Relaxed structures from a DFT study of N on P's site next to a vacancy of P in InP (F-43m)

They can include metastable forms and reference structures, such as a clean host or a free molecule. Learned potentials proposed many of the starting structures, and made any amorphous part.

A periodic cell (In128NP126, charge +1), relaxed in r2SCAN:
255
Lattice="-11.8135 11.8135 11.8135 11.8135 -11.8135 11.8135 11.8135 11.8135 -11.8135" pbc="T T T"
P 10.33 10.332 -7.398
In 5.915 5.901 -5.902
In 8.863 8.854 -5.912
In 14.763 8.854 -5.913
P 10.3 13.254 -4.482
P 13.288 4.433 -4.427
P 10.337 7.38 -4.432
P 7.373 10.327 -4.44
P 13.287 10.333 -4.433
P 7.379 16.241 -4.433
In 11.805 2.956 -2.951
In 17.716 2.96 -2.96
In 8.86 5.902 -2.953
In 5.898 8.852 -2.951
In 11.815 8.852 -2.955
In 5.898 14.769 -2.955
In 14.768 5.908 -2.948
In 8.832 11.786 -2.942
In 2.954 17.722 -2.948
P 1.48 1.479 -1.477
P 7.386 1.475 -1.474
P 13.288 1.48 -1.478
P 4.43 4.428 -1.48
P 10.323 4.426 -1.464
P 16.252 4.436 -1.47
P 7.383 7.381 -1.477
P 13.282 7.379 -1.467
P 4.427 10.337 -1.477
P 10.338 10.334 -1.477
P 1.472 13.277 -1.463
P 7.379 13.292 -1.477
P 4.425 16.236 -1.467
P 1.482 19.206 -1.47
In 5.902 0.025 0.023
In 2.948 2.963 0.007
In 8.837 2.961 0.023
In 14.766 2.957 -0.003
In 20.668 2.954 -0.011
In 0.009 5.902 0.008
In 5.902 5.907 0.001
In 11.796 5.906 0.015
In 2.953 8.856 0.001
In 8.857 8.853 0.006
In 0.007 11.79 0.024
In 5.899 11.811 0.006
In 11.807 11.806 0.008
In 2.952 14.75 0.015
In 8.852 14.761 0.008
In 0.003 17.721 -0.003
P 16.246 1.454 1.446
P 1.479 -1.452 1.492
P 7.386 -1.471 1.477
P 4.43 1.517 1.514
P 10.327 1.476 1.479
P 22.141 1.468 1.456
P 1.48 4.434 1.495
P 7.347 4.434 1.513
P 13.287 4.43 1.478
P -1.437 7.383 1.514
P 4.435 7.389 1.477
P 10.309 7.377 1.505
P 1.48 10.3 1.514
P 7.386 10.34 1.476
P -1.478 13.281 1.479
P 4.422 13.263 1.505
P 1.476 16.241 1.478
In 14.767 0.002 2.945
In 20.668 -0.004 2.935
In -0.02 2.935 2.94
In 17.718 2.943 2.929
In 14.769 5.909 2.948
In 11.814 8.858 2.95
In 5.904 14.768 2.95
In 2.955 17.723 2.948
In -0.011 20.672 2.93
In 11.808 -2.951 2.951
In 17.719 -2.954 2.953
In 5.904 -2.939 2.957
In 2.95 0.041 2.983
In 8.841 0.017 2.964
In 5.854 3.01 3.046
In 11.804 2.957 2.953
In -2.913 5.903 2.983
In 2.967 5.921 2.965
In 8.813 5.91 2.998
In 0.056 8.807 3.047
In 5.912 8.867 2.956
In -2.937 11.795 2.965
In 2.956 11.766 2.998
In 8.86 11.814 2.954
In 0.003 14.758 2.953
P 13.286 -4.423 4.432
P 4.419 -1.462 4.437
P 10.327 -1.468 4.425
P 16.239 -1.477 4.425
P 13.286 1.478 4.423
P 19.191 1.47 4.415
P 10.329 4.439 4.436
P 16.245 4.422 4.416
P -4.416 7.372 4.437
P 13.294 7.386 4.427
P 10.344 10.341 4.425
P -4.421 13.281 4.425
P 1.485 13.283 4.436
P 7.387 13.298 4.425
P -1.476 16.24 4.423
P 4.432 16.248 4.427
P 1.468 19.199 4.416
P 1.47 1.535 4.468
P 7.36 1.501 4.45
P -1.419 4.425 4.469
P 7.322 7.392 4.491
P -1.453 10.313 4.45
P 4.438 10.276 4.492
P 4.368 4.511 4.563
P 1.556 7.32 4.564
In 5.913 -5.901 5.9
In 11.807 -5.897 5.913
In 8.832 -2.922 5.907
In 14.761 -2.944 5.911
In 0.019 -0.019 5.873
In 11.796 0.018 5.905
In 17.714 0.003 5.902
In 5.823 0.079 5.917
In -2.973 2.973 5.873
In 8.819 3.004 5.914
In 14.765 2.955 5.9
In 11.817 5.909 5.909
In 17.713 5.904 5.901
In -2.875 8.777 5.918
In 8.869 8.862 5.894
In -5.876 11.786 5.907
In 0.05 11.773 5.914
In 5.907 11.823 5.894
In -2.936 14.75 5.905
In 2.955 14.771 5.909
In 0.001 17.719 5.9
In 2.65 3.238 6.032
In 0.288 5.597 6.037
In 5.749 6.09 6.071
In 3.135 8.702 6.07
P 4.291 1.618 7.343
P -1.335 7.244 7.342
P 7.386 -7.376 7.383
P 4.433 -4.428 7.383
P 10.32 -4.41 7.377
P 16.239 -4.434 7.379
P 13.277 -1.465 7.38
P 7.336 -1.428 7.372
P 10.309 1.504 7.378
P 16.239 1.477 7.381
P 13.292 4.428 7.387
P 7.322 4.506 7.38
P -7.382 7.387 7.383
N 4.485 7.439 7.382
P 10.336 7.383 7.381
P -4.381 10.29 7.372
P 1.552 10.275 7.38
P 7.353 10.307 7.358
P -7.364 13.274 7.377
P -1.45 13.263 7.378
P 4.429 13.29 7.381
P 10.321 13.275 7.383
P -4.419 16.231 7.38
In 5.807 8.761 8.684
In 2.973 0.007 8.818
In 5.904 2.949 8.818
In -2.946 5.928 8.818
In 3.355 6.309 8.838
In -0.005 8.857 8.817
In 8.863 -5.898 8.862
In 14.762 -5.911 8.859
In 5.914 -2.948 8.86
In 11.809 -2.95 8.86
In 8.855 0.003 8.855
In 14.762 0 8.86
In 11.815 2.945 8.863
In 8.863 5.902 8.862
In -5.902 8.868 8.86
In 11.819 8.856 8.853
In -8.852 11.817 8.861
In -2.951 11.808 8.855
In 2.948 11.817 8.862
In 8.835 11.789 8.857
In -5.904 14.763 8.859
In -0.174 2.781 8.969
P 10.338 -7.379 10.337
P 7.396 -4.419 10.347
P 13.287 -4.43 10.334
P 4.426 -1.464 10.324
P 10.335 -1.473 10.34
P 1.501 1.483 10.323
P 7.369 1.488 10.32
P 10.339 4.428 10.336
P -1.472 4.455 10.323
P 4.429 4.486 10.252
P -4.418 7.38 10.324
P 1.531 7.384 10.252
P 7.328 7.391 10.265
P -7.373 10.35 10.347
P -1.466 10.322 10.32
P 4.436 10.282 10.265
P 10.333 10.33 10.324
P 7.376 13.287 10.324
In 5.924 -5.904 11.823
In 2.958 -2.953 11.804
In 8.885 -2.957 11.837
In 5.911 0.002 11.805
In 8.862 2.946 11.805
In 2.946 3.017 11.784
In -5.907 5.912 11.804
In 0.063 5.9 11.785
In 5.925 5.921 11.808
In -8.858 8.878 11.823
In -2.952 8.865 11.805
In 2.967 8.879 11.808
In 8.825 8.859 11.77
In -0.008 11.816 11.804
In 5.905 11.78 11.77
In 11.813 11.808 11.803
P 4.425 1.509 13.248
P -1.445 7.379 13.248
P 7.407 -7.38 13.305
P 4.437 -4.425 13.289
P 1.485 -1.473 13.284
P 7.389 -1.474 13.291
P -1.471 1.483 13.289
P -4.427 4.439 13.285
P 1.488 4.442 13.301
P 7.38 4.425 13.278
P -7.379 7.391 13.289
P 4.429 7.383 13.281
P 10.313 7.387 13.259
P 1.471 10.334 13.278
P 7.374 10.328 13.275
In 5.92 -2.955 14.77
In 2.963 0.02 14.751
In 5.908 2.949 14.764
In 0.001 2.955 14.775
In -2.935 5.917 14.751
In 2.966 5.92 14.784
In 8.861 5.908 14.758
P 4.437 -1.469 16.231
P 1.483 1.479 16.242
P -1.475 4.437 16.242
P 4.436 4.426 16.246
P -4.423 7.391 16.231
P 7.383 7.38 16.239
In 2.958 -2.946 17.713
In 0.004 0.001 17.722
In 2.962 2.948 17.726
In -2.953 2.958 17.722
P 1.484 -1.474 19.196
P 1.47 4.424 19.195
In -0.01 2.944 20.674

A periodic cell (In128NP126, charge +1), relaxed in HSE06:
255
Lattice="-11.8042 11.8042 11.8042 11.8042 -11.8042 11.8042 11.8042 11.8042 -11.8042" pbc="T T T"
P 10.314 10.319 -7.392
In 8.844 8.848 -5.906
In 14.741 8.84 -5.904
In 11.794 11.786 -5.919
In 8.847 14.755 -5.917
In 5.898 17.699 -5.899
P 13.275 4.434 -4.429
P 4.433 7.38 -4.424
P 10.319 7.372 -4.429
P 7.388 10.341 -4.426
P 13.27 10.321 -4.43
P 7.378 16.226 -4.426
P 4.424 19.181 -4.424
In 17.703 2.957 -2.954
In 11.798 8.843 -2.955
In 8.869 11.823 -2.95
In 5.895 14.757 -2.954
In 5.901 2.951 -2.949
In 11.792 2.963 -2.95
In 2.952 5.905 -2.948
In 8.844 5.901 -2.948
In 14.758 5.901 -2.947
In 5.905 8.863 -2.948
In 2.947 11.804 -2.943
In 2.949 17.708 -2.942
P 1.472 1.481 -1.464
P 7.374 1.475 -1.469
P 13.269 1.5 -1.466
P 19.177 1.479 -1.478
P 4.425 4.426 -1.469
P 10.311 4.428 -1.462
P 16.244 4.437 -1.464
P 1.478 7.376 -1.465
P 7.372 7.379 -1.469
P 13.278 7.377 -1.474
P 4.425 10.33 -1.466
P 10.331 10.331 -1.483
P 1.467 13.266 -1.454
P 7.379 13.285 -1.482
P 4.421 16.224 -1.469
P 1.476 19.191 -1.466
In 5.896 0.009 0.014
In 11.804 0.004 -0.004
In 8.835 2.95 0.019
In 2.941 2.968 0.015
In 14.76 2.961 0.003
In 0.011 5.903 0.025
In 5.895 5.903 0.009
In 11.804 5.899 -0.001
In 14.756 8.846 0.007
In 2.95 8.853 0.014
In 8.849 8.86 -0.003
In 0.008 11.778 0.039
In 5.902 11.812 0.003
In 2.948 14.746 0.013
P 16.235 1.458 1.45
P 1.47 -1.451 1.499
P 7.374 -1.473 1.479
P -1.477 1.477 1.479
P 4.409 1.488 1.499
P 10.323 1.473 1.481
P 1.486 4.442 1.518
P 7.345 4.422 1.513
P 13.279 4.43 1.481
P 4.425 7.376 1.495
P 10.332 7.388 1.472
P 1.483 10.29 1.535
P 7.382 10.337 1.477
P -1.478 13.277 1.481
P 4.424 13.267 1.495
P 1.467 16.232 1.475
P -1.405 7.382 1.556
In 14.757 -0.017 2.924
In 20.646 -0.01 2.933
In 11.809 2.945 2.95
In 17.706 2.942 2.937
In 8.875 5.893 2.934
In 5.881 8.887 2.946
In 11.812 8.87 2.942
In 8.859 11.819 2.945
In 5.912 14.77 2.931
In 2.945 17.707 2.95
In -0.034 20.649 2.916
In 5.896 -2.949 2.952
In 2.936 0.034 3
In 8.848 -0.001 2.955
In -0.009 2.949 2.963
In 5.863 2.946 3.002
In -2.896 5.899 3.005
In 2.944 5.941 3
In 14.757 5.904 2.957
In -2.929 11.787 2.967
In 2.957 11.782 2.991
In -0.001 14.754 2.956
In 0.103 8.794 3.108
P 7.377 -4.422 4.424
P 13.283 -4.425 4.424
P 4.412 -1.477 4.433
P 10.33 -1.477 4.423
P 16.229 -1.479 4.418
P 7.366 1.475 4.445
P 13.285 1.461 4.414
P 19.179 1.47 4.416
P 10.332 4.425 4.432
P 16.231 4.418 4.422
P -4.416 7.366 4.441
P 7.405 7.422 4.409
P 13.279 7.388 4.424
P 10.335 10.343 4.419
P 1.481 13.283 4.436
P 7.395 13.312 4.41
P -1.494 16.237 4.406
P 4.431 16.236 4.419
P 1.453 19.185 4.407
P 1.466 1.536 4.496
P -1.399 4.43 4.505
P 4.33 4.424 4.534
P -1.447 10.31 4.458
P 4.438 10.309 4.483
P 1.64 7.348 4.682
In 6.087 5.758 5.731
In 5.904 -5.901 5.902
In 11.806 -5.894 5.906
In 14.759 -2.951 5.903
In 8.845 -2.942 5.903
In 5.86 0.016 5.907
In 11.81 -0.006 5.899
In 17.704 -0.001 5.899
In 8.872 2.933 5.902
In 14.754 2.943 5.897
In 11.813 5.905 5.905
In -2.911 8.808 5.914
In 8.875 8.889 5.923
In -5.885 11.795 5.9
In 0.045 11.778 5.918
In 5.927 11.838 5.878
In -2.941 14.747 5.898
In 2.959 14.762 5.907
In -5.9 17.703 5.902
In -0.012 17.705 5.89
In 2.752 3.08 6.113
In 0.181 5.735 6.083
In 3.285 8.763 6.214
P 7.382 -7.368 7.384
P 13.28 -7.378 7.38
P 4.429 -4.426 7.38
P 10.325 -4.418 7.38
P 7.357 -1.459 7.379
P 13.281 -1.479 7.381
P -1.454 1.495 7.351
P 4.349 1.504 7.377
P 10.333 1.466 7.389
P 16.226 1.47 7.379
N 1.42 4.362 7.399
P 7.38 4.413 7.412
P 13.281 4.421 7.381
P -1.415 7.304 7.379
P 10.333 7.381 7.377
P -4.402 10.308 7.373
P 1.537 10.29 7.388
P 7.345 10.324 7.36
P -7.368 13.273 7.377
P -1.458 13.267 7.375
P 4.429 13.281 7.378
P 10.318 13.277 7.383
P -4.423 16.223 7.376
In 5.622 8.783 8.52
In 0.08 3.032 8.686
In 5.879 2.897 8.841
In -0.016 8.865 8.822
In 11.8 -8.852 8.859
In 8.86 -5.898 8.864
In 5.914 -2.961 8.865
In 11.807 -2.954 8.86
In 2.944 -0.025 8.865
In 8.856 -0.016 8.863
In 11.805 2.95 8.865
In 2.497 5.462 8.903
In -2.955 5.905 8.855
In 8.842 5.94 8.867
In -5.904 8.86 8.852
In 11.809 8.859 8.855
In -8.852 11.813 8.86
In -2.95 11.807 8.851
In 2.929 11.827 8.868
In 8.829 11.794 8.851
P 4.371 4.414 10.246
P 7.22 7.431 10.156
P 10.336 -7.371 10.344
P 4.431 -1.485 10.335
P 10.337 -1.484 10.348
P 1.466 1.522 10.261
P 7.377 1.471 10.329
P -1.424 4.418 10.262
P 10.313 4.437 10.322
P 1.459 7.33 10.257
P -4.43 7.38 10.325
P -7.378 10.337 10.337
P -1.472 10.327 10.324
P 4.422 10.292 10.254
P 10.313 10.325 10.319
P 7.404 -4.42 10.358
In 5.864 5.944 11.725
In 2.976 8.825 11.749
In 8.762 8.843 11.71
In 8.851 -8.85 11.809
In 5.926 -5.902 11.825
In -0.001 0.029 11.768
In 5.913 -0.017 11.809
In 2.938 2.921 11.806
In -2.92 2.952 11.767
In 8.851 2.954 11.805
In -5.906 5.905 11.801
In -0.027 5.891 11.808
In 11.795 5.907 11.802
In -8.857 8.87 11.82
In -2.957 8.858 11.797
In 5.892 11.774 11.759
In 11.793 11.8 11.805
In 8.897 -2.966 11.855
P -4.404 4.43 13.249
P 7.334 4.447 13.22
P 10.271 7.39 13.22
P 1.483 10.298 13.236
P 7.412 -7.369 13.314
P 4.433 -4.427 13.288
P 1.474 -1.453 13.255
P 7.393 -1.483 13.295
P -1.466 1.486 13.267
P 4.434 1.471 13.272
P 1.477 4.426 13.267
P -7.381 7.38 13.281
P -1.478 7.384 13.273
P 4.414 7.367 13.262
P 7.36 10.318 13.254
In 5.907 2.96 14.742
In 8.829 5.904 14.72
In 5.894 8.849 14.743
In 0.009 8.854 14.747
In 5.913 -2.958 14.766
In 2.951 -0.002 14.755
In 0.003 2.954 14.756
In -2.953 5.902 14.752
In 2.948 5.896 14.754
P 4.431 -1.476 16.23
P 1.48 1.479 16.23
P 7.384 1.475 16.221
P -1.468 4.436 16.228
P 4.429 4.424 16.227
P 7.369 7.374 16.219
In 2.952 -2.946 17.71
In 0.002 0.01 17.711
In 2.957 2.95 17.71
In -2.942 2.966 17.711
P 1.477 -1.468 19.185

A periodic cell (In128NP126, charge -1), relaxed in r2SCAN:
255
Lattice="-11.8135 11.8135 11.8135 11.8135 -11.8135 11.8135 11.8135 11.8135 -11.8135" pbc="T T T"
P 13.276 10.346 -10.338
P 10.274 10.308 -7.402
In 8.664 8.796 -6.065
In 14.757 8.85 -5.927
In 11.771 11.785 -5.921
P 10.233 7.395 -4.533
P 7.349 10.32 -4.476
P 13.266 10.314 -4.453
P 13.273 4.446 -4.447
P 10.328 13.286 -4.433
P 4.43 19.193 -4.412
In 11.806 2.968 -2.957
In 17.726 2.99 -2.974
In 8.793 5.902 -3.036
In 14.755 5.917 -2.969
In 5.88 8.805 -3.032
In 11.743 8.837 -3.019
In 8.838 11.789 -2.986
In 5.911 14.769 -2.954
In 2.943 17.727 -2.931
P 13.286 1.504 -1.475
P 19.23 1.539 -1.509
P 4.427 4.417 -1.5
P 10.291 4.451 -1.522
P 16.24 4.452 -1.486
P 7.353 7.366 -1.507
P 13.251 7.392 -1.514
P 4.438 10.311 -1.519
P 10.303 10.309 -1.501
P 7.394 13.287 -1.487
P 4.43 16.241 -1.47
In 5.912 0.003 -0.005
In 11.833 0.01 0.012
In 17.757 0.07 -0.04
In 2.955 2.949 -0.01
In 8.853 2.962 -0.01
In 14.767 2.975 0.004
In 0.023 5.914 -0.013
In 5.892 5.892 -0.012
In 11.78 5.914 -0.028
In 8.828 8.838 -0.02
In 14.75 8.847 -0.017
In 2.965 8.857 -0.013
In 0.004 11.799 -0.001
In 5.907 11.797 -0.025
In 11.786 11.769 -0.01
In 2.947 14.756 -0.003
P 7.397 -1.472 1.474
P 13.32 -1.44 1.489
P 19.167 -1.436 1.456
P 4.429 1.474 1.478
P 10.338 1.495 1.475
P 16.243 1.5 1.474
P 1.484 4.429 1.476
P 7.373 4.429 1.478
P 13.267 4.454 1.465
P -1.461 7.383 1.473
P 4.429 7.377 1.477
P 10.314 7.382 1.473
P 16.24 7.38 1.475
P 1.488 10.328 1.475
P 7.372 10.324 1.472
P 13.278 10.313 1.478
P -1.478 13.264 1.486
P 4.433 13.276 1.466
P 10.332 13.26 1.475
P 1.466 16.235 1.473
In 5.913 -2.948 2.946
In 20.65 0.011 2.938
In 17.719 2.976 2.941
In 2.946 17.723 2.938
In -0.032 20.672 2.936
In 2.944 0.004 2.958
In 8.898 -0.017 2.957
In 14.734 0.061 2.985
In 5.911 2.942 2.963
In 0.004 2.957 2.959
In 11.791 2.989 2.959
In -2.937 5.913 2.962
In 2.957 5.902 2.964
In 8.836 5.916 2.963
In 14.746 5.916 2.963
In 11.796 8.85 2.963
In 0.009 8.859 2.963
In 5.898 8.857 2.962
In 2.952 11.814 2.959
In 8.853 11.796 2.959
In -0.025 14.772 2.958
In 5.912 14.753 2.952
P 4.43 -1.475 4.427
P 10.405 -1.519 4.402
P 16.221 -1.456 4.39
P 1.462 1.471 4.448
P 7.402 1.463 4.436
P 19.193 1.501 4.424
P -1.46 4.442 4.448
P 4.431 4.42 4.445
P 16.245 4.45 4.436
P 1.487 7.384 4.447
P -1.477 10.335 4.441
P 4.428 10.339 4.444
P 1.467 13.293 4.433
P 7.385 13.279 4.442
P 4.432 16.25 4.415
P -1.522 16.256 4.414
P 1.459 19.195 4.41
P 13.264 1.535 4.453
P 10.308 4.447 4.451
P -4.4 7.387 4.459
P 7.374 7.393 4.453
P 13.254 7.371 4.462
P 10.348 10.346 4.452
P -4.461 13.273 4.463
In 14.77 -2.992 5.829
In 8.898 -2.96 5.884
In 5.911 -0.004 5.912
In 11.817 -0.001 5.902
In 17.701 0.003 5.868
In -2.954 2.963 5.909
In 2.948 2.951 5.936
In 8.845 2.96 5.935
In 14.757 2.988 5.926
In -5.894 5.912 5.924
In 0.021 5.909 5.943
In 5.893 5.909 5.936
In 14.758 8.848 5.917
In 2.968 8.856 5.936
In 8.858 8.868 5.939
In -5.899 11.773 5.936
In 0.008 11.801 5.923
In 5.909 11.804 5.936
In -2.962 14.752 5.909
In 2.949 14.779 5.897
In -0.035 17.721 5.882
In 11.756 5.917 5.965
In -2.9 8.843 5.958
P 10.42 -4.453 7.301
P 16.248 -4.509 7.274
P 13.312 -1.5 7.34
P -4.511 16.251 7.277
P 4.431 -4.421 7.375
P 7.403 -1.492 7.369
P 4.43 1.465 7.402
P 10.331 1.469 7.39
P 16.243 1.488 7.372
P -4.407 4.445 7.407
P 1.498 4.445 7.433
P 7.36 4.429 7.422
P 13.266 4.444 7.415
P 4.431 7.382 7.427
P -4.412 10.31 7.41
P 1.492 10.336 7.412
P 7.369 10.316 7.429
P 13.28 10.328 7.39
P -1.474 13.288 7.387
P 4.43 13.313 7.382
P -1.393 7.401 7.468
P 10.252 7.363 7.472
In 8.915 -5.894 8.807
In 14.78 -5.908 8.819
In 11.832 -2.961 8.827
In 2.943 -0.037 8.847
In 14.767 -0.01 8.833
In -5.905 14.758 8.822
In 5.916 -2.949 8.861
In 8.856 -0.01 8.866
In 0 2.944 8.868
In 5.888 2.955 8.908
In 11.781 2.959 8.884
In -2.907 5.908 8.894
In -5.899 8.846 8.885
In 11.784 8.861 8.873
In -2.933 11.8 8.872
In 2.958 11.835 8.873
In 8.868 11.822 8.855
In 2.963 5.927 8.952
In 8.719 5.921 9.007
In 0.135 8.843 8.998
In 5.905 8.832 8.954
P 10.394 -7.371 10.287
P 7.415 -4.437 10.308
P 13.311 -4.432 10.313
P 10.351 -1.493 10.322
P 1.448 1.416 10.32
P 13.285 1.465 10.326
P -7.388 10.357 10.319
P 4.448 10.394 10.348
P -4.428 13.293 10.322
P 4.435 -1.474 10.353
P 7.375 1.455 10.352
P 4.401 4.4 10.404
P 10.289 4.421 10.377
P -1.412 4.45 10.38
P -4.41 7.378 10.36
P 13.271 7.388 10.352
P -1.448 10.334 10.358
P 10.296 10.319 10.354
P 7.154 7.278 10.577
P 1.696 7.472 10.56
In 8.901 -8.822 11.786
In 5.921 -5.896 11.8
In 8.87 -2.957 11.807
In 2.898 2.887 11.809
In -2.927 2.952 11.809
In -5.9 5.901 11.823
In 11.784 5.906 11.829
In 8.772 8.837 11.815
In -8.868 8.878 11.806
In -2.92 8.853 11.836
In 11.793 11.813 11.802
In 5.891 0.021 11.864
In 8.821 2.93 11.862
In 0.122 5.92 11.865
In 3.338 8.933 12.171
In 5.533 5.802 12.274
P 10.336 -10.321 13.285
P 7.405 -7.366 13.28
P 7.382 -1.493 13.295
P -4.419 4.418 13.291
P 1.538 4.386 13.348
P -7.385 7.394 13.28
P -1.431 7.374 13.299
P 10.294 7.382 13.289
P 4.426 1.513 13.355
P 7.336 4.345 13.384
In 5.516 8.907 14.354
In 3.482 5.605 14.634
In 5.913 -2.969 14.784
In 2.95 -0.017 14.761
In 8.837 -0.002 14.779
In 0.014 2.923 14.753
In -2.927 5.9 14.756
In 8.776 5.926 14.758
In 0.127 8.797 14.758
In 5.792 3.029 14.975
P 1.739 7.235 16.044
P 7.083 7.397 16.002
P 1.546 1.518 16.241
N 4.494 4.33 16.235
P -1.446 4.425 16.226
P -4.414 7.387 16.224
P 4.426 -1.497 16.252
In 3.163 3.108 17.512
In 5.727 5.726 17.462
In 0.138 5.916 17.594
In 0.048 0.033 17.711
In -2.934 2.964 17.706
In -5.9 5.922 17.701
P 4.428 1.51 19.129
P 1.574 4.417 19.092
P -1.461 1.481 19.183
P -4.414 4.451 19.172
In 2.956 0.03 20.632
In 0.064 2.967 20.599
P 1.473 1.476 22.134
